Simulation summary

Crystal  Space group  Theory  Theoretical electronic band gap [eV]
CsCuF4  I4/mcm  hybrid DFT (HSE06)  4.16
HfTaN  P3m1  DFT (r2SCAN)  0.00
Fr2Pb2O3  I213  hybrid DFT (HSE06)  2.50
Zr2ON2  P1  hybrid DFT (HSE06)  2.80
CaLaPdAu  Amm2  DFT (r2SCAN)  0.00
Mg2Ir3PtGe4  P-4m2  DFT (r2SCAN)  0.00
Li4Pb3O8  R-3m  hybrid DFT (HSE06)  2.37
Sr2BiGaO6  P21/c  hybrid DFT (HSE06)  1.97
MnBr2·4H2O  P21/c  r2SCAN+U+rVV10  4.12
CoRh5Ga4  P4/mmm  DFT (r2SCAN)  0.00
Re2SCl8  C2/m  hybrid DFT (HSE06)  0.79
Mn2UNpO8  Cmmm  hybrid DFT (HSE06)  1.32
In6Ga5Sn  C2/m  DFT (r2SCAN)  0.00
Mg3WO6  P21/c  hybrid DFT (HSE06)  4.66
NiSiAsO  P4/nmm  hybrid DFT (HSE06)  0.00
Sr2GdRuO6  C2/m  hybrid DFT (HSE06)  2.37